formula & functional & remark & thermochemical threshold at 0 K [eV] \\
\hline
gas-phase dissociative ionization e⁻ + Te(vinyl)2 → Te(vinyl) + C2H3⁺ + 2 e⁻ & B2GP-PLYP-D3(BJ)//ωB97X-D3(BJ) & not checked against measurements & 11.20 \\